Task: estimate the HSE06 hybrid DFT result for Mo on Zn's site in MgZn7Se8 in F-43m (an ordered alloy, on the 4b site with 4 Se neighbours at a mean 2.47 Å) (remark: less sure for a partly filled d or f shell; the host's gap may be too narrow).
Answer: (2+/+) charge transition level above the VBM 0.86 eV and (2+/+) charge transition level below the CBM 1.64 eV

Q: What does r²SCAN+rVV10 give for initially clean Cu(100) after adsorption of 23.7 F atoms per nm² (surface area of 1.01 nm² per cell) (remark: a rebuilt layer, which a real surface needn't reach)?
A: The pre-modification mean Bader charge of surface Cu that becomes bonded to 1 added F is 0.01 e, the mean Bader charge of surface Cu bonded to 1 added F, after modification is 0.25 e, the average initial length of the Cu–Cu back bonds left unbroken by the modification, for surface Cu atoms that bond to 1 added F is 2.514 Å and the post-modification average Cu–Cu back-bond distance (unbroken bonds) at surface Cu sites with 1 added F is 2.512 Å.

Task: estimate the r2SCAN meta-GGA result for an In atom (bonded to 5 O; 3.75 Å from the defect) at an O vacancy (charge 0; the missing O was bonded to 4 Zn; nearest metals Zn at 1.6 Å, Zn at 1.7 Å, Zn at 1.8 Å, Zn at 2.0 Å and Zn at 3.4 Å) in non-crystalline In-Zn oxide of metal composition In:Zn = 1:5 (remark: such values missed their lab check, which had only other elements; a learned potential made the glass).
Answer: ¹¹⁵In C_Q 238 MHz and η (EFG) 0.61

Task: estimate the r²SCAN ΔSCF result for an O atom (of a hydroxyl; neighbours Ga at 1.91 Å (which has 5 O), Ga at 1.95 Å (5 O); H at 0.980 Å; 0.98 Å from the defect) at interstitial H (charge -1; as a hydroxyl; nearest metals Ga at 2.4 Å, Ga at 2.6 Å, Zn at 2.7 Å, Ga at 2.8 Å and In at 3.0 Å) in amorphous 1:4:1 indium-gallium-zinc oxide (remark: a learned potential made the glass; it may ionize in a larger cell; metals trap two of the electrons, and in HSE06 such forms are almost never as stable as charge +1; without the cell's charged background, about 0.2 eV higher per unit of positive charge).
Answer: EB(O 1s) − ⟨EB(O 1s, defect-free film)⟩ 1.69 eV